{"compound": "AlIn2Sc", "space_group": "P4/mmm", "method": "GGA-PBE", "atomic volume [Å³ per atom]": 21.1}